Calculated properties

α-cristobalite SiO2(101), θ(F) = 4.9 nm⁻², ligand transfer F* + B(CH3)3 → CH3* + BF(CH3)2, which hands CH3 to a top Si atom (originally bonded to 3 O and 1 F), lateral cell area of 1.63 nm² | HSE06-D3(BJ)//r2SCAN+rVV10 (remark: r2SCAN+rVV10 missed its lab check on barriers) | forward activation barrier starting from the adsorbed reactant: 1.84 eV | apparent activation barrier relative to the separated reactants: 1.52 eV | activation energy of the reverse reaction, measured from the adsorbed products: 2.13 eV | max_(i<j) (E_j − E_i) along the reaction path, including desorption: 1.84 eV